amorphous InGaZnO4, 24 In atoms, non-defective cell, melt-quench realization 4 by DFT (r2SCAN) (remark: not checked against measurements; a learned potential made the glass) => average initial-state chemical shift in In 1s binding energy for the 12 sites that are 5-fold coordinated by oxygen, referenced to the mean over all indium sites 0.04 eV, average initial-state chemical shift in In 1s binding energy for the 10 sites that are 6-fold coordinated by oxygen, referenced to the mean over all indium sites -0.09 eV